Computed values

Task: estimate the PBEsol at r2SCAN's lattice result for O on N's site next to Sn on Ga's site in wurtzite GaN in P63mc (charge 0, Cs symmetry).
Answer: average distance between the defect O atom and 3 neighboring Ga atoms 1.907 angstrom